At the DD-RSH-CAM level, I at the Si position in β-MoSi2 shows a nearest-neighbor I-Mo distance (charge state -1) of 2.61 angstrom and an I off-site displacement, q = -1 of 0.16 angstrom.